First-principles data

With ωB97X-D3(BJ), we obtain for the gas-phase protonolysis TS for NbH2F3 + H2 → NbH3F2 + HF (on the S = 0 spin surface) a d(H–F) of the forming bond of 1.14 Å and a Mayer bond order of the incipient H···F bond of 0.46.

With ωB97X-D3(BJ), we obtain for the transition state of the gas-phase protolysis WF4I2 + HI → WF3I3 + HF (singlet path) a d(H–F) of the forming bond of 1.34 Å and a Mayer bond order of the incipient H···F bond of 0.23.

Calculations on the product complex of the gas-phase protolysis SiF(OCH3)3 + CH3OH → Si(OCH3)4 + HF (singlet) with ωB97X-D3(BJ) yield a H–F separation for the bond created by the reaction of 0.96 Å and a MBO(H–F) for the bond formed during the reaction of 0.91.

With ωB97X-D3(BJ), we obtain for the gas-phase protonolysis TS for GaFI2 + HI → GaI3 + HF (on the S = 0 spin surface) a d(H–F) of the forming bond of 1.44 Å and a Mayer bond order of the incipient H···F bond of 0.19.